Computed values

Fe3Ni8 (space group C2/m) by r2SCAN → mean energy for a set of vacant lattice sites 1.60 eV
ordered Ta0.25Nb0.75 (space group Fm-3m) by r2SCAN → mean energy for a set of vacant lattice sites 2.64 eV
Y-Fe-Al compound YFe5Al7 (space group Imm2) by r2SCAN → mean energy for a set of vacant lattice sites 1.94 eV
Sc4Mg3Cu (space group P4/mmm) by LDA → mean energy for a set of vacant lattice sites 1.53 eV
Sc2Ta3Ge4 (space group P21/c) by r2SCAN → mean energy for a set of vacant lattice sites 2.26 eV
Mn-Co-Al compound MnCo6Al5 (space group Cmmm) by r2SCAN → mean energy for a set of vacant lattice sites 1.55 eV
Sc-In compound Sc2In (space group P63/mmc) by r2SCAN → mean energy for a set of vacant lattice sites 1.45 eV
Mn-Ga compound Mn5Ga (space group Cmmm) by r2SCAN → mean energy for a set of vacant lattice sites 1.40 eV
Zr3Fe4Si4 (zirconium iron silicide) (space group Immm) by r2SCAN → mean energy for a set of vacant lattice sites 2.20 eV
WTc2Si (space group Fm-3m) by r2SCAN → mean energy for a set of vacant lattice sites 1.87 eV
Ti-Rh compound Ti2Rh (space group I4/mmm) by r2SCAN → mean energy for a set of vacant lattice sites 2.19 eV
FeB-type HfSi (space group Pnma) by r2SCAN → mean energy for a set of vacant lattice sites 2.31 eV
Sr-Au compound SrAu5 (space group P6/mmm) by r2SCAN → mean energy for a set of vacant lattice sites 0.48 eV
PtSi2 (platinum silicide) (space group Pnnm) by r2SCAN → mean energy for a set of vacant lattice sites 1.87 eV
Th-Ir-Sn compound ThIrSn (space group P-62m) by r2SCAN → mean energy for a set of vacant lattice sites 1.60 eV
La-Pd-Au compound LaPd4Au2 (space group I4/mmm) by r2SCAN → mean energy for a set of vacant lattice sites 0.84 eV
B2 YCu by r2SCAN → mean energy for a set of vacant lattice sites 1.44 eV
Mn-Ni-Ga compound Mn3Ni9Ga4 (space group P4/mmm) by r2SCAN → mean energy for a set of vacant lattice sites 1.04 eV
hexagonal close-packed Zn by r2SCAN → mean energy for a set of vacant lattice sites 0.30 eV
Mg2TiRh3 (space group Cmmm) by r2SCAN → mean energy for a set of vacant lattice sites 2.08 eV
Nb3Sb (space group Pm-3n) by PBEsol → mean energy for a set of vacant lattice sites 2.73 eV
Zr5MnSb2 (zirconium manganese antimonide) (space group I4/mcm) by r2SCAN → mean energy for a set of vacant lattice sites 1.63 eV
Ti-Rh-Be compound TiRh4Be3 (space group P4/mmm) by r2SCAN → mean energy for a set of vacant lattice sites 2.08 eV
Fe-Ni-Ga compound Fe2Ni5Ga (space group Fmmm) by r2SCAN → mean energy for a set of vacant lattice sites 1.30 eV
Ti5CuSb3 (space group P63/mcm) by r²SCAN+rVV10 → mean energy for a set of vacant lattice sites 1.46 eV
ZrCoSi (space group Pnma) by r2SCAN → mean energy for a set of vacant lattice sites 2.58 eV
La-Mg-Al compound LaMg4Al2 (space group Cmmm) by r2SCAN → mean energy for a set of vacant lattice sites 1.25 eV
Th-Rh-Zn compound ThRh3Zn2 (space group P-3m1) by r2SCAN → mean energy for a set of vacant lattice sites 0.66 eV
Ho-Rh-Ga compound Ho2Rh3Ga (space group R-3m) by r2SCAN → mean energy for a set of vacant lattice sites 1.54 eV
Sc3NiSi3 (space group Pnma) by r2SCAN → mean energy for a set of vacant lattice sites 1.84 eV
MnFe8 (space group I4/mmm) by r2SCAN → mean energy for a set of vacant lattice sites 1.59 eV
tau4-FeAl3Si2 (space group Pbcn) by r2SCAN → mean energy for a set of vacant lattice sites 1.27 eV